With HSE06+D3, we obtain for Au₂BeSiTe₄ [I4̄] a volume per atom of 26.0 Å³ per atom.
Calculations on Zr₈O₂N₃ [C2/m] with DFT-r2SCAN yield an electrical resistivity due to phonon scattering at 300 K in the direction of highest conductivity, calculated with r²SCAN of 59.43 μΩ cm.
Calculations on MnK₂Se₂ [Ibam] with r2SCAN+rVV10 (remark: without scattering by spins) yield a lattice thermal conductivity κa at 300 K from r2SCAN BTE calculations of 1.24 W m⁻¹ K⁻¹, a BTE-calculated b-direction phonon thermal conductivity κph at 300 K in r2SCAN of 0.80 W m⁻¹ K⁻¹, a c-axis phonon thermal conductivity κph at T = 300 K (Boltzmann transport equation, r²SCAN meta-GGA) of 2.00 W m⁻¹ K⁻¹, an isotopically pure average lattice thermal conductivity at 300 K (r2SCAN, BTE) of 1.36 W m⁻¹ K⁻¹ and a r2SCAN-BTE phonon thermal conductivity at 300 K, maximised over all directions of 2.00 W m⁻¹ K⁻¹.
Calculations on Ir₂NiSc₄ [R3̄m] with DFT-r2SCAN yield a formation energy per atom of -0.85 eV per atom.
Calculations on AlCdAgTe₃ [Cm] with HSEsol yield a total magnetic moment per atom of 0.00 μB/atom.
Calculations on YGe2 [Cmcm] with DFT-r2SCAN yield a B0 of 79 GPa.
Calculations on the (011̄8) surface of Zr₂Y₂N₃ [R3̄m] with DFT-r2SCAN yield a vacuum work function of 2.58 eV.
Calculations on Co₃Fe₂Ge [P3̄m1] with DFT-PBEsol yield a phonon-limited electrical resistivity at 300 K in the lowest-resistivity direction of 6.75 μΩ cm, a mean current spin polarization ⟨P⟩ (e-ph scattering only) of 95 %, an unsigned mean current spin polarisation with phonon scattering alone of 95 % and a maximum spin polarization of the phonon-limited current over all directions of 96 %.